Calculated properties

the third transition state in the aqueous cleavage of the Si-O bond of SiF3-OSi(OH)3 (a cluster model of SiO2) by acid hydrolysis with H3O⁺, 2 further explicit waters, etchant at 1 mol/L, associative path; at this point: H transfer / B3LYP-D4/C-PCM / interatomic distance r(Si-O) for the bond to the departing group 1.807 Å / abs(ν_imag) 434 1/cm
bare (100) facet of MgO, band of the antisymmetric deformation of CH3 bonded to N (mixed with the antisymmetric deformation of CH3 bonded to Si; 4 modes per cell) at the reacting site after the step SiMe3(NMe2) → SiMe3* + NMe2*, computational cell 1.4 nm² in area / r²SCAN+rVV10 (remark: the product may have lower forms) / weight of the assigned motion in the band 71 %
atomic phosphorus adsorbed on copper (111) / RPBE//rev-vdW-DF2 (remark: the same calculation in rev-vdW-DF2 missed its lab check) / formation energy relative to PH3(g) and H2(g) -0.06 eV
a regular Si-Si bond with added O near the interface of SiO2 on relaxed Si0.25Ge0.75(001), 0.7 Å into the Si0.25Ge0.75 from interface 2 / TASK (remark: one site in one model; one charge is only metastable; its rebonding leaves an atom further out short of a bond; the same calculation in HSE06 missed its lab check) / 0/-1 CTL relative to the Si0.25Ge0.75 VBM 2.61 eV / 0/-2 CTL relative to the Si0.25Ge0.75 VBM 1.75 eV / -1/-2 CTL relative to the Si0.25Ge0.75 VBM 0.89 eV